We ran r²SCAN+rVV10 on PSe (space group C2/m) and found that its electron density of states mass is 0.44 m_e, its effective density of conduction states at 300 K is 7.3e+18 per cm³, its distance to the next conduction band is 0.51 eV, its hole mass is 0.74 m_e, its hole density of states mass is 1.2 m_e and its effective density of valence states at 300 K is 3.3e+19 per cm³.
We ran r²SCAN+U on NaCrF6 (space group Pnma, #62) and found that its mean Bader basin volume (Na) is 8.3 Å³, its mean Bader basin volume (Cr) is 5.7 Å³ and its mean Bader basin volume (F) is 15.0 Å³.
When Fe4CoGe2 (space group R-3m, #166) is calculated with r2SCAN, the electrons per atom (filled shells, Fe 3d) is 6.8, the band centre from the Fermi level (filled shells, Fe 3d) is -2.66 eV, the electrons per atom (filled shells, Co 3d) is 8.0, the band centre from the Fermi level (filled shells, Co 3d) is -2.10 eV, the electrons per atom (filled shells, Ge 4s) is 1.5 and the band centre from the Fermi level (filled shells, Ge 4s) is -9.81 eV.
When cuprosklodowskite (CuU2Si2O10(OH)2·6H2O) is calculated with r2SCAN, the site moments (Cu) is 0.73 μB.
We ran r2SCAN on PdPtAu (space group C2/m, #12) and found that its permittivity at 633 nm (ε1) is -16 and its permittivity at 633 nm (ε2) is 19.
We ran r²SCAN+rVV10 on LaGaSb2 (space group P6/mmm, #191) and found that its volume is 27 Å³ per atom.
When C20H28S4 (space group P-1, #2) is calculated with r²SCAN+rVV10, the hole mass (at 15° from [110]) is 0.71 m_e and the hole mass (at 9° from [1−10]) is 3.6 m_e.
When Sc4W2Sn3C3 (space group C2/c, #15) is calculated with r2SCAN, the plasma frequency is 2.23 eV, the rms Fermi velocity is 3.51 ×10⁵ m/s, the resistivity times mean free path is 40.9 ×10⁻¹⁶ Ω m², the lowest plasma frequency is 1.61 eV, the highest plasma frequency is 2.69 eV and the resistivity times mean free path along best axis is 33.1 ×10⁻¹⁶ Ω m².
When YPt4Au (space group F-43m, #216) is calculated with r2SCAN, the shear modulus is 77.7 GPa, the Young's modulus is 205 GPa, the Poisson ratio is 0.32, the density is 16.7 g/cm³, the hydrostatic bulk modulus is 193 GPa and the universal anisotropy index is 0.18.
When C10H16F6N10O2Si (space group P-1, #2) is calculated with r²SCAN+rVV10, the mean Bader basin volume (Si) is 2.3 Å³, the mean Bader basin volume (C) is 7.3 Å³, the mean Bader basin volume (O) is 19.5 Å³, the mean Bader basin volume (N) is 15.0 Å³, the mean Bader basin volume (H) is 2.9 Å³ and the mean Bader basin volume (F) is 14.5 Å³.
When Li2TlAg3Br6 (space group C2/m, #12) is calculated with HSE06, the calculated least direct gap is 3.81 eV, the calculated band gap with spin-orbit coupling is 2.99 eV and the calculated least direct gap with spin-orbit coupling is 3.64 eV.
When Li2SrSiO4 (space group I-42m) is calculated with r2SCAN, the electron mass (in the ab plane) is 0.51 m_e and the electron mass (along c) is 0.54 m_e.
We ran r²SCAN shifted to the HSE06 gap+SOC on Ra2PoF8 (space group Imm2, #44) and found that its refractive index at 589 nm (along a) is 1.74, its refractive index at 589 nm (along b) is 1.76 and its refractive index at 589 nm (along c) is 1.69.
We ran r2SCAN on TaNi3Se4 (space group P-43m) and found that its nearest neighbours (Ni–Se) is 2.41 Å and its nearest neighbours (Ta–Se) is 2.44 Å.
We ran r2SCAN on Hf2FePt (space group P4/mmm, #123) and found that its states at the Fermi level per eV per atom of its element (Hf 5d) is 0.57, its states at the Fermi level per eV per atom of its element (Fe 3d) is 0.43 and its states at the Fermi level per eV per atom of its element (Pt 5d) is 0.25.
When CsTl2Cu2F7 (space group Immm) is calculated with HSE06, the calculated band gap is 3.6 eV.